DFT results

r2SCAN+rVV10 with HSE06 band edges run on 2D heterostructure WTeSe/BiTeI (remark: unreliable, as it has next to no gap; this method failed a lab check: barrier for holes) finished: valence band offset (bottom layer relative to the top layer) = -0.860 eV
r2SCAN with spin–orbit coupling run on TaMnNiPt in Pmmm, #47 finished: Pt orbital moment for magnetization along the b axis = 0.013 μB
DFT-r2SCAN run on LaCuAu2 in C2/c, #15, Au-197 Moessbauer spectrometry finished: ΔEQ(Au) = -2.13 mm/s, main component Vzz of the EFG tensor at Au = -19.8 ×10²¹ V/m², ηQ(Au) = 0.31
DFT-r2SCAN run on VNiPt2 in I4/mmm finished: main component Vzz of the EFG tensor at Pt = 5.48 ×10²¹ V/m², ηQ(Pt) = 0.03
r2SCAN with HSE06 band edges run on Na2BeB2O5 in C2/c, #15, vanadium at the sodium position finished: (0/2−) thermodynamic transition level above the valence band edge = 6.12 eV, (0/2−) thermodynamic transition level below the conduction band edge = 0.64 eV
DFT-r2SCAN run on Nb5VRh2 in P-4m2 finished: Weiss temperature θW = 16 K
HSE06 with spin–orbit coupling run on marcasite-type FeSe2 in Pnnm, electrons finished: maximum power factor divided by relaxation time at 300 K = 8.5 ×10¹⁰ W/(m K² s), maximum power factor divided by relaxation time at 600 K = 37 ×10¹⁰ W/(m K² s), maximum power factor divided by relaxation time at 900 K = 65 ×10¹⁰ W/(m K² s)
DFT-r2SCAN run on CaGeIrO6 in P-31c, #163 finished: calculated bandgap energy = 0.5 eV
DD-RSH-CAM run on herzenbergite (SnS), missing sulfur atom (remark: further charges may be stable) finished: (2+/0) thermodynamic transition level above the valence band edge = 0.51 eV, (2+/0) thermodynamic transition level below the conduction band edge = 0.57 eV
revTPSS run on LaOs4Sb12 in Im-3, #204 finished: mean atomic volume = 24 Å3/atom
r2SCAN with HSE06 band edges run on MgCoBO4 in Pnma, Mg on Co's site, in the growth that favours it most (remark: further charges may be stable) finished: formation energy (EF = Eg/2) = 0.74 eV
DFT-r2SCAN run on Ca3Ir2B in C2/c, #15, Ir-193 Moessbauer spectrometry finished: ΔEQ(Ir) = -5.04 mm/s, main component Vzz of the EFG tensor at Ir = -32.1 ×10²¹ V/m², ηQ(Ir) = 0.34
r2SCAN+U run on CaY3Ti4O12 in P1, #1 finished: opposite-spin valence band edge below the VBM = 3.10 eV, fully spin-polarised energy range at the bottom of the conduction band = 0.07 eV
DFT-r2SCAN run on a-Nb2O5 on WSe2 monolayer (remark: a learned potential made the glass; this method failed its lab check) finished: gate dielectric density = 3.874 g/cc, relative permittivity of the insulating film at optical frequencies = 4.144
DFT-r2SCAN run on Ba2UOsO8 in P-1, #2 finished: magnitude of CQ(Os) = 201 MHz, highest-frequency Os NQR line = 109 MHz
r2SCAN+rVV10 run on BaPTe3 in P21/c, #14, Ba/Te site exchange, charge: 0 (remark: ends as another defect, in which an exchanged atom lies far from the site that it was given) finished: formation energy of a close antisite pair = 2.55 eV